Q: What does r²SCAN give for a V_Ga^{0} center in IrPdCuGa [#216] (32-atom simulation cell)?
A: The mean outward shift of the defect site's first shell of neighbours is -0.037 Å and the largest shift of a host atom is 0.090 Å.

Task: estimate the GGA-PBEsol result for a V_O^{0} center (next to 1 Al and 1 Fe) in Sr2FeAlO6 [#123] (40-atom simulation cell).
Answer: mean outward shift of the defect site's first shell of neighbours 0.172 Å and largest shift of a host atom 0.175 Å

Q: What does r²SCAN give for an Au_Ru^{0} center (site 2 of 3) in Ru5AuGa6 [#71] (24-atom simulation cell) (remark: doubtful: the result may have an error that comes from the set-up or the analysis)?
A: The mean outward shift of the defect site's first shell of neighbours is 0.037 Å.

Task: estimate the r²SCAN result for an As_Ga^{0} center (site 4 of 4) in Ga8P7As [#42] (32-atom simulation cell).
Answer: mean outward shift of the defect site's first shell of neighbours 0.141 Å and largest shift of a host atom 0.184 Å

Q: What does r²SCAN give for a neutral Si vacancy (site 2 of 2) in SnSi2Ge3 [P63mc] (36-atom cell)?
A: The mean outward shift of the defect site's first shell of neighbours is -0.535 Å and the largest shift of a host atom is 2.009 Å.

Q: What does r²SCAN give for a V_Ca^{0} center (17-fold site) in Ca3Ag4Al7 [#2] (28-atom simulation cell)?
A: The mean outward shift of the defect site's first shell of neighbours is -0.036 Å and the largest shift of a host atom is 0.136 Å.

Q: What does r²SCAN+D3(BJ) give for a Se_Mo^{0} center (next to 6 S) in Mo2V2S5Se3 [#6] (24-atom simulation cell)?
A: The mean outward shift of the defect site's first shell of neighbours is 0.120 Å and the largest shift of a host atom is 0.190 Å.

Task: estimate the r²SCAN result for a V_Mo^{0} center in MoRu4Al3 [#139] (32-atom simulation cell).
Answer: mean outward shift of the defect site's first shell of neighbours -0.041 Å and largest shift of a host atom 0.089 Å

Q: What does r²SCAN+D3(BJ) give for a V_Ga^{0} center (site 3 of 8) in Ga8TeSe6S [#156] (48-atom simulation cell)?
A: The mean outward shift of the defect site's first shell of neighbours is -0.340 Å and the largest shift of a host atom is 1.478 Å.

Task: estimate the r²SCAN result for a Cu_Ag^{0} center (site 1 of 3) in AgCu2 [#8] (36-atom simulation cell).
Answer: mean outward shift of the defect site's first shell of neighbours -0.056 Å and largest shift of a host atom 0.168 Å

Task: estimate the HSE result for a Vac_V^{0} center (6-fold site) in MgV4O10 [#2] (30-atom simulation cell).
Answer: mean outward shift of the defect site's first shell of neighbours 0.289 Å and largest shift of a host atom 0.744 Å

Q: What does r²SCAN give for a V_Zn^{0} center in Y6RhZn [#12] (32-atom simulation cell)?
A: The mean outward shift of the defect site's first shell of neighbours is -0.050 Å and the largest shift of a host atom is 0.063 Å.